First-principles data

With r²SCAN+rVV10 on r²SCAN geometries, we obtain for (111) cleavage with H occupying interstitial sites on the fracture plane in C (Fd-3m, cubic) (9.12 H atoms/nm² (1 per 2 primitive surface cells), charge-neutral supercell, cleaved between atomic layers 1.54 Å apart) (remark: not checked against measurements; may depend on the slab's thickness; the guests' form in the crystal is probably only metastable; less certain, as the guest may lift the face's reconstruction) a change in the relaxed work of separation per H atom (its segregation energy from the crystal to the new surface, negative if it embrittles) of -5.10 eV, a relative change in the relaxed work of separation (from the pure crystal's) of -88.2 % and a relaxed work of separation (both faces together) of 1.002 J/m².